gas-phase dissociation AlH3(py) → AlH3 + pyridine, py: pyridine by PBE0-D3(BJ)//ωB97X-D3(BJ) (remark: not checked against measurements) → bond dissociation energy at 0 K 1.29 eV
gas-phase dissociation IrMeCl → IrMe + Cl by B2GP-PLYP-D3(BJ)//ωB97X-D3(BJ) (remark: not checked against measurements; a ground state's spin is unsure) → bond dissociation energy at 0 K 3.29 eV
the gas-phase dissociation MoI4 → MoI3 + I by PBE0-D3(BJ)//ωB97X-D3(BJ) (remark: not checked against measurements) → bond dissociation energy at 0 K 2.34 eV
gas-phase dissociation AlH2(nPr) → AlH2 + nPr by ωB97M-V//ωB97X-D3(BJ) (remark: not checked against measurements) → bond dissociation energy at 0 K 3.35 eV
gas-phase dissociation AlMe2(NCO) → AlMe(NCO) + CH3 by CCSD(T)//ωB97X-D3(BJ) (remark: not checked against measurements) → bond dissociation energy at 0 K 3.58 eV
the gas-phase dissociation CH2FCl → CHFCl + H by B2GP-PLYP-D3(BJ)//ωB97X-D3(BJ) (remark: not checked against measurements) → bond dissociation energy at 0 K 4.10 eV
gas-phase dissociation Zr(NH2)2(NMe2) → Zr(NH2)2 + NMe2 by CCSD(T)//ωB97X-D3(BJ) (remark: not checked against measurements; a ground state's spin is unsure) → bond dissociation energy at 0 K 4.12 eV
MgClBr → MgBr + Cl (gas phase) by r2SCAN-D4//ωB97X-D3(BJ) (remark: not checked against measurements) → bond dissociation energy at 0 K 4.66 eV